DFT results

CH₂CHCHCH₂O* dissociation to CH₂CHCHCHO* + H* at the (0001) surface of ruthenium / harmonic transition-state theory on rev-vdW-DF2 (remark: this method missed its lab check on barriers) / base-10 logarithm of the forward reaction rate constant in s⁻¹ at 200 °C 9.7 / base-10 logarithm of the forward reaction rate constant in s⁻¹ at 300 °C 10.3 / base-10 logarithm of the forward reaction rate constant in s⁻¹ at 400 °C 10.8 / 300 °C reverse rate constant per site at unit coverages, log10(k/s⁻¹) 4.6
surface reaction MoO₂I₂(ads) + BH₂(ads) → MoO₂I(ads) + BH₂I(ads) on Mo(110) / harmonic transition-state theory on RPBE//rev-vdW-DF2 (remark: no saddle, and the path may rise further; a reactant or product has no intact minimum) / lg(kf/s⁻¹) at 200 °C, site-normalised, unit coverages -3.3 / lg(kf/s⁻¹) at 300 °C, site-normalised, unit coverages -0.5 / lg(kf/s⁻¹) at 400 °C, site-normalised, unit coverages 1.4